First-principles data

Task: estimate the harmonic transition-state theory on optB88-vdW//rev-vdW-DF2 result for the reaction Al(CH3CH(CH2)CH3)3Cl* + Ir(CO)3* → Al(CH3CH(CH2)CH3)2Cl* + Ir(CH3CH(CH2)CH3)(CO)3* on Al/Ir-terminated IrAl(110) (remark: the same calculation in rev-vdW-DF2 missed its lab check on barriers; an adsorbate has partly split; the barrier may be far too high, as the path may not begin at the reactant's lowest pose; the path may not begin at the reactant's pose).
Answer: log10 of the backward rate constant in s⁻¹ (300 °C, per site at unit coverages) -8.7

Q: What does PBE0-D3(BJ)/SMD//B3LYP-D4 with no outer waters give for the aqueous equilibrium [Al(H2O)6]³⁺ + P2O7⁴⁻ ⇌ [Al(HP2O7)(OH)(H2O)3]⁻ + 2 H2O (ligand, in any protonation state: pyrophosphate) (remark: the same calculation in ωB97M-V/SMD missed its lab check; the method's mean absolute error on like measurements is 8.8 log units)?
A: The log10 of the binding constant at 25 °C is 48.0.

Q: What does ωB97M-V//ωB97X-D3(BJ) give for the exit-channel complex of the gas-phase SiF4 + Al(CH3)3 → SiF3CH3 + Al(CH3)2F ligand exchange (singlet) (remark: not checked against measurements)?
A: The enthalpy at 298 K relative to the separated reactants is -117.1 kJ/mol.

Q: What does r2SCAN give for an In atom (bonded to 5 O; 3.44 Å from the defect) at an O vacancy holding one H (charge -1; as H on metal; the missing O was bonded to 3 In; nearest metals In at 1.7 Å, In at 1.9 Å, In at 2.4 Å, Ga at 3.4 Å and In at 3.4 Å) in a-InGaO (In:Ga = 1:1) (remark: such values missed their lab check, which had only other elements; a learned potential made the glass; metals trap two of the electrons, and in HSE06 such forms are almost never as stable as charge +1)?
A: The quadrupole coupling C_Q of ¹¹⁵In is 325 MHz and the field-gradient asymmetry η is 0.61.